Simulation summary

CoPdNi<sub>2</sub> (space group P-6m2) | DFT-PBEsol | density of states within about 0.2 eV of the Fermi level: 1.253 states/eV per atom | mean Fermi velocity: 2.746 10⁵ m/s | spin polarisation near the Fermi level: -71.03 % | shear modulus (Hill average): 81.85 GPa | Young's modulus (Hill average): 218.4 GPa | elastic constant C11: 354.5 GPa
Tl2Cr2PbO8 (space group R-3m), Ge substituting for Cr, 1 in 4 | DFT-PBEsol | substitution energy: 4.50 eV
Pt3GeBi5 (space group P31m), (10-10) surface, 22.7 Å film | DFT-r2SCAN | work function: 4.23 eV
SnPt<sub>2</sub>Se<sub>6</sub> (space group P-31m) | rev-vdW-DF2 | lowest optical phonon at the zone centre (negative if imaginary): 59.90 cm⁻¹
La<sub>2</sub>AsSe (110) (space group P4/mmm), d<sub>slab</sub> = 6.1 Å | PET-MAD-S 1.6 (machine-learned potential) | surface energy: 0.67 J/m²
L12 FePd<sub>3</sub>, Zn on the Pd site (Zn<sub>Pd</sub>), 1 out of 24 | DFT-PBEsol | substitution energy: -0.61 eV
Y<sub>3</sub>Ru<sub>2</sub>Zn (110) (space group P4/mmm), d<sub>slab</sub> = 9.6 Å | DFT (LDA) (remark: doubtful) | density of states within about 0.2 eV of the Fermi level: 0.814 states/eV per atom
HfRhP (space group P31m), neutral missing P atom (v<sub>P</sub>) (next to 6 Hf and 3 Rh), supercell of 27 atoms | v2-sregTM | density of states within about 0.4 eV of the Fermi level: 0.551 states/eV per atom
Cd<sub>6</sub>SSe<sub>2</sub>Te<sub>3</sub> (space group P-4m2), neutral Cd-on-Te antisite (Cd<sub>Te</sub>) (site 1 of 2), supercell of 24 atoms | mBEEF (remark: doubtful: the moment doesn't fit the electron count, so bands are partly filled on this k-mesh) | net spin moment of the cell: 1.777 μB | largest spin moment on one atom: 0.122 μB
AuAl (space group P63/mcm), (0001) surface, 4.8 Å film | optB88-vdW | calculated band gap: 0.00 eV [experiment: bulk AuAl (monoclinic B31, P21/m): band gap 0 eV (metallic, no gap)]
Au2Sn2Sb (space group Cmc21) | DFT-HSE06 | density of states within about 0.2 eV of the Fermi level: 0.355 states/eV per atom
AuCu3-type YTl3 (space group Pm-3m), neutral Y-on-Tl antisite, 32-atom cell, Tl-rich | DFT-PBEsol | formation energy: 1.05 eV
ZrTiSe<sub>4</sub> (space group P2/m) | DFT (LDA) | density of states within about 0.4 eV of the Fermi level: 0.312 states/eV per atom
InGa<sub>3</sub>AsPSb<sub>2</sub> (space group I2<sub>1</sub>2<sub>1</sub>2<sub>1</sub>) | DFT-HSE06 | density: 5.279 g/cm³ | mean distance to the nearest neighbour: 2.533 Å | lattice constant a: 5.958 Å | lattice constant b: 5.958 Å | lattice constant c: 23.87 Å | mean distance from P to its 4 nearest neighbours: 2.501 Å
Mg<sub>3</sub>Y<sub>2</sub>Au<sub>4</sub>, (10-10) surface slab, ≈8-Å-thick layer with the outermost Au substituted by Ag, indices in the ordered crystal's lattice basis | HSE12 | calculated band gap: 0.00 eV
Mg<sub>2</sub>Si<sub>2</sub>P<sub>3</sub>As (space group C2), Sb on the P site (Sb<sub>P</sub>) (site 2 of 2), 1 out of 12 | DFT-PBEsol | substitution energy: 1.05 eV
Sr<sub>2</sub>MgIr<sub>4</sub>Sb<sub>3</sub> (space group C222), Pd on the Ir site (Pd<sub>Ir</sub>) (site 1 of 3), 1 out of 12 | r2SCAN+SOC (remark: doubtful: it includes the strain energy of another functional's geometry) | substitution energy: -0.55 eV
TaW<sub>2</sub> (space group P6<sub>3</sub>/mmc) | EAM (force field) | shear modulus (Hill average): 95.91 GPa | Young's modulus (Hill average): 253.3 GPa | elastic constant C11: 380.9 GPa | elastic constant C12: 165.3 GPa | elastic constant C13: 168.3 GPa | elastic constant C33: 354.4 GPa
CsKNa<sub>2</sub>Te<sub>2</sub> (space group P-3m1) | SCAN | calculated band gap: 2.47 eV
Ni<sub>6</sub>AgS<sub>8</sub> (space group R-3), Se on the S site (Se<sub>S</sub>) (next to 1 Ag and 3 Ni), 1 out of 16 | DFT-r2SCAN | lattice constant a: 9.049 Å | lattice constant c: 10.29 Å | mean distance from the doped site to its 4 nearest neighbours: 2.381 Å | change in volume per atom: 0.957 %
Ca<sub>5</sub>InSi<sub>2</sub> (space group Fmmm), neutral interstitial N (N<sub>i</sub>), supercell of 32 atoms | DFT-r2SCAN | largest shift of a host atom: 0.491 Å
ScAlGe, (100) surface slab, thickness: approx. 8 Å, indexing: ordered cell | DFT (LDA) | work function: 3.50 eV
Cd<sub>3</sub>ZnSe<sub>2</sub>Te<sub>2</sub> (space group Pm), In on the Cd site (In<sub>Cd</sub>) (site 2 of 3), 1 out of 12 | PET-MAD-S 1.6 (machine-learned potential) | substitution energy: 0.53 eV
Pt<sub>5</sub>SnSb (space group P4/mmm), In on the Sb site (In<sub>Sb</sub>), 1 out of 4 | HISS | density of states within about 0.4 eV of the Fermi level: 0.226 states/eV per atom